Calculated properties

RbPuO(AsO4) [C2/c, #15] / r2SCAN shifted to the HSE06 gap / computed onset above band gap: 0.42 eV / onset of direct absorption at 10 per μm: 3.24 eV / direct absorption at 589 nm: 0.00 per μm / efficiency of an ideal solar cell 0.5 μm thick by direct absorption: 3.0 %
TeSe2O6 [R3] / r2SCAN shifted to the HSE06 gap+SOC / computed onset above band gap: 0.04 eV / onset of direct absorption at 10 per μm: 2.81 eV / direct absorption at 589 nm: 2.0 per μm / efficiency of an ideal solar cell 0.5 μm thick by direct absorption: 21.2 %
V2O3F [Imma, #74] / r2SCAN+U shifted to the HSE06 gap / computed onset above band gap: 0.07 eV / onset of direct absorption at 10 per μm: 2.24 eV / direct absorption at 589 nm: 3.8 per μm / efficiency of an ideal solar cell 0.5 μm thick by direct absorption: 23.1 %
Ba2BiGaO6 [R-3m, #166] / r2SCAN shifted to the HSE06 gap / computed onset above band gap: 0.61 eV / onset of direct absorption at 10 per μm: 3.50 eV / direct absorption at 589 nm: 0.0051 per μm / efficiency of an ideal solar cell 0.5 μm thick by direct absorption: 9.0 %
Cs2IrF6 [P-3m1, #164] / r2SCAN shifted to the HSE06 gap / computed onset above band gap: 0.04 eV / onset of direct absorption at 10 per μm: 5.71 eV / direct absorption at 589 nm: 0.00 per μm / efficiency of an ideal solar cell 0.5 μm thick by direct absorption: 3.5 %
CsCrTe2 [R3m, #160] / r2SCAN+rVV10 shifted to the HSE06 gap / computed onset above band gap: 0.62 eV / onset of direct absorption at 10 per μm: 1.72 eV / direct absorption at 589 nm: 29 per μm / efficiency of an ideal solar cell 0.5 μm thick by direct absorption: 15.9 %
AlSe [P-6m2, #187] / r2SCAN+rVV10 shifted to the HSE06 gap / computed onset above band gap: 1.10 eV / onset of direct absorption at 10 per μm: 3.31 eV / direct absorption at 589 nm: 0.00 per μm / efficiency of an ideal solar cell 0.5 μm thick by direct absorption: 2.7 %
Mn3O5(OH) [Cm, #8] / r2SCAN+U shifted to the HSE06 gap / computed onset above band gap: 0.23 eV / onset of direct absorption at 10 per μm: 2.60 eV / direct absorption at 589 nm: 0.00 per μm / efficiency of an ideal solar cell 0.5 μm thick by direct absorption: 12.5 %
Tl2PbCeSe4 [P2/m, #10] / r2SCAN+rVV10 shifted to the HSE06 gap / computed onset above band gap: 0.43 eV / onset of direct absorption at 10 per μm: 1.80 eV / direct absorption at 589 nm: 8.0 per μm / efficiency of an ideal solar cell 0.5 μm thick by direct absorption: 15.9 %
NiVAsO6 [P-31c, #163] / r2SCAN+U shifted to the HSE06 gap / computed onset above band gap: 0.26 eV / onset of direct absorption at 10 per μm: 2.97 eV / direct absorption at 589 nm: 0.00 per μm / efficiency of an ideal solar cell 0.5 μm thick by direct absorption: 6.5 %
CsRbAgP [Ama2, #40] / r2SCAN+rVV10 shifted to the HSE06 gap / computed onset above band gap: 0.33 eV / onset of direct absorption at 10 per μm: 2.42 eV / direct absorption at 589 nm: 1.9 per μm / efficiency of an ideal solar cell 0.5 μm thick by direct absorption: 21.9 %
Tl2Cu2SnS4 [Ibam, #72] / r2SCAN shifted to the HSE06 gap / computed onset above band gap: 0.64 eV / onset of direct absorption at 10 per μm: 2.06 eV / direct absorption at 589 nm: 12 per μm / efficiency of an ideal solar cell 0.5 μm thick by direct absorption: 15.4 %